## LaBiFe2O6 [R32]
AM05+U results
remark: doubtful: the cell and its end members may not have kept one structure
energy of mixing ΔE_mix (reference states: LaFeO3 and BiFeO3, both in space group R-3c): -1.541 meV/atom